First-principles data

When an O atom (bonded to 2 In, 1 Ga and 1 Zn; 3.06 Å from the defect) at an O vacancy (charge 0; the missing O was bonded to 1 In, 1 Ga and 2 Zn; nearest metals Ga at 1.5 Å, Zn at 1.7 Å, In at 2.3 Å, Zn at 2.6 Å and Zn at 3.3 Å) in amorphous-phase InGaZnO4 is calculated with HSE06 on r2SCAN geometries (remark: such values missed their lab check; a learned potential made the glass), the oxygen-17 quadrupolar coupling C_Q is 2.84 MHz.

We ran RPBE ΔSCF on r2SCAN+rVV10 geometries on a surface Ru atom (bonded to H, 6 Al and 4 Ru; level with the adsorbate-free surface's top heavy atom) beside reacted SiH2 (split into SiH (on Ru) and H (on Ru)) on bare RuAl(110) surface (adsorption density 1.00 nm⁻²) (remark: its lab check passed, but had no case like this; other products may be lower) and found that its Ru 3d5/2 CLS relative to the substrate component is -0.07 eV.